- GeSSe, neutral vacancy on the sulfur sublattice in a sheet, periodic cell with 36 atoms: PBE+D3(BJ) theoretical energy gap between occupied and unoccupied states 0.000 eV
- 2H-WTe$_{2}$, bromine atom occupying a tellurium lattice site, 1 in every 16 substituted: DFT (PBE) theoretical energy gap between occupied and unoccupied states 0.000 eV
- R8 Si (R$\bar{3}$, rhombohedral), neutral carbon in an interstitial position, periodic cell with 32 atoms: DFT (PBE) theoretical energy gap between occupied and unoccupied states 0.000 eV
- CaI$_{2}$ (Pnnm, orthorhombic), neutral hydrogen in an interstitial position, periodic cell with 24 atoms: AM05 theoretical energy gap between occupied and unoccupied states 0.830 eV
- Sb$_{4}$SeTe$_{5}$ (P2/m, monoclinic): r2SCAN meta-GGA theoretical energy gap between occupied and unoccupied states 0.038 eV
- Ge5Si3 (P3m1), Ga substituting for Si (site 1 of 3), 16.7% Ga: LAK theoretical energy gap between occupied and unoccupied states 0.000 eV
- K$_{2}$TaSbO$_{6}$ (P4/mmm, tetragonal), nitrogen atom occupying an oxygen lattice site (next to 1 Sb and 1 Ta), doped with 8.33% nitrogen: HSE06 hybrid DFT (remark: doubtful: the cell's symmetry or starting geometry may have kept it from a lower structure) theoretical energy gap between occupied and unoccupied states 0.000 eV
- SnPbSSe (R3m, rhombohedral), neutral vacancy on the tin sublattice, periodic cell with 28 atoms: DFT (PBEsol) theoretical energy gap between occupied and unoccupied states 0.000 eV
- Bi$_{2}$O$_{2}$Se (I4/mmm, tetragonal), neutral bismuth-on-selenium antisite defect, periodic cell with 25 atoms: DFT (PBE) theoretical energy gap between occupied and unoccupied states 0.000 eV
- GeS, antimony atom occupying a germanium lattice site in a sheet, doped with 25% antimony: DFT (PBE) theoretical energy gap between occupied and unoccupied states 0.000 eV, theoretical max. energy gap near E$_{F}$ 0.490 eV
- Hf$_{2}$ZrSnO$_{8}$ (Pmmm, orthorhombic), lanthanum atom occupying a hafnium lattice site (site 1 of 2), 1 in every 4 substituted: r2SCAN meta-GGA theoretical energy gap between occupied and unoccupied states 0.000 eV
- WSTe (P$\bar{6}$m2, hexagonal), neutral vacancy on the sulfur sublattice, periodic cell with 24 atoms: PBE+D3(BJ) theoretical energy gap between occupied and unoccupied states 0.000 eV
- TlGaPAs (Pmm2, orthorhombic), biaxially strained by -0.75% in the (001) plane (tetragonal {001}): DFT (PBEsol) theoretical energy gap between occupied and unoccupied states 0.000 eV
- BaB$_{6}$ (Pm$\bar{3}$m, cubic), cesium atom occupying a barium lattice site, 1 in every 4 substituted: HSE06 hybrid DFT theoretical energy gap between occupied and unoccupied states 0.000 eV
- SnGe$_{7}$ (P3m1, trigonal), neutral vacancy on the germanium sublattice (site 6 of 7), periodic cell with 32 atoms: DFT-LDA (remark: doubtful: the moment doesn't fit the electron count, so bands are partly filled on this k-mesh) theoretical energy gap between occupied and unoccupied states 0.000 eV
- SnCSi (P3m1, trigonal), antimony atom occupying a tin lattice site (4-fold site), 1 in every 8 substituted: DFT (PBEsol) theoretical energy gap between occupied and unoccupied states 0.000 eV
- Ga2InP3 (P3m1), Si substituting for Ga (site 1 of 2), 1 in 8: B3LYP theoretical energy gap between occupied and unoccupied states 0.000 eV
- Ba$_{2}$ZrSnO$_{6}$ (P4/mmm, tetragonal), neutral vacancy on the barium sublattice, periodic cell with 30 atoms: PBE0 theoretical energy gap between occupied and unoccupied states 0.000 eV
- spinel CdCr$_{2}$S$_{4}$, neutral chromium-on-cadmium antisite defect, periodic cell with 28 atoms: DFT-LDA (remark: doubtful: the moment doesn't fit the electron count, so bands are partly filled on this k-mesh) theoretical energy gap between occupied and unoccupied states 0.000 eV
- SnSSe (Imma, orthorhombic), neutral tin-on-selenium antisite defect, periodic cell with 24 atoms: r2SCAN meta-GGA theoretical energy gap between occupied and unoccupied states 0.000 eV
- Ga$_{2}$AlNAs$_{2}$ (Imm2, orthorhombic), zinc atom occupying a gallium lattice site (next to 4 As), 1 in every 10 substituted: PBE+D3 theoretical energy gap between occupied and unoccupied states 0.000 eV
- SnGeSi$_{10}$ (Cm, monoclinic), aluminum atom occupying a silicon lattice site (site 1 of 10), 1 in every 30 substituted: WC theoretical energy gap between occupied and unoccupied states 0.000 eV
- Sn$_{2}$GeSi$_{5}$ (Pm, monoclinic): DFT (PBE) theoretical energy gap between occupied and unoccupied states 0.000 eV
- Pb2CuTeO6 (No. 87), F_O center (1-fold site), 1/30 substitution: DFT (PBEsol) theoretical energy gap between occupied and unoccupied states 0.034 eV